First-principles data

* MgZnCd4O6 [Cm]: PBE enthalpy of mixing ΔH_mix from the Cm end members MgZn5O6 and MgCd5O6 4.096 meV atom⁻¹